DFT results

monoclinic HfO2 in P2_1/c, monoclinic, pair made of a missing O atom and a Sr dopant on a Hf site (v_{O}–Sr_{Hf}), charge +1, spin 1/2, on the O site with 3 Hf at a mean 2.08 Å, about C1 symmetry, nucleus: Hf with 7 O at 2.02 to 2.26 Å, 4.19 Å from the atom with the most spin
functional: PBEsol on HSE06 geometries
remark: this charge is never the stable one
Voronoi spin population of the atom: 0.000 electrons